- YHfZr7Al3 (space group Amm2): r2SCAN r2SCAN-calculated adhesion work W_adh at the interface with MgO(001) 1.72 J/m²